Simulation summary

compound; space group; system; theory; remark; result
rutile tin(IV) oxide; P42/mnm; point defect In_i, in the lowest-lying minimum on its diffusion path; HSE06 hybrid DFT; "a rival form or path lies close; not checked against measurements"; "Ω_rel for q = +3 with E_F at the valence-band maximum 17.8 Å³; relaxation volume for q = +3, E_F at the CBM 44.3 Å³"
4H-carborundum; -; point defect Al_Si, most stable geometry for each charge state; DD-r2SCAN; not checked against measurements; "Ω_rel for q = -1 with E_F at the valence-band maximum 3.8 Å³; relaxation volume for q = -1, E_F at the CBM 3.3 Å³; dE_f/dε_∥ ((001) biaxial strain, tension positive, charge state -1, E_F = E_VBM) -69 meV/%; rate of change of formation energy with axial tensile strain, stress applied along [100] only, charge -1, electron chemical potential at the valence band maximum -28 meV/%"